Computed values

Calculations on an O atom (bonded to 1 In, 1 Ga and 2 Zn at 1.84 to 2.18 Å) in a-InGaZnO4 cooled at a rate of 270 × 10¹² K/s (quenched structure 4, no defects) with HSE06 on r²SCAN geometries (remark: such values missed their lab check; a learned potential made the glass; the sign means little, as η is near 1) yield a C_Q(¹⁷O) of 2.68 MHz.